Calculated properties

Formula & Space group & System & Functional & Result \\
\hline
SrLa & P4/nmm, tetragonal & - & PBEsol & lowest optical phonon at the zone centre (negative if imaginary) 50.99 cm⁻¹; resistivity from phonons at 300 K (in the basal plane) 64.09 μΩ cm; resistivity from phonons at 300 K (along c) 296.2 μΩ cm; electron-phonon coupling constant λ 0.633; electrons' mean free path at 300 K 2.487 nm \\
Ta$_{3}$AlC$_{2}$ & P6$_{3}$/mmc, hexagonal & uniaxially strained by +1.5% along [0001], zero transverse strain & PBEsol & lowest optical phonon at the zone centre (negative if imaginary) 47.39 cm⁻¹ \\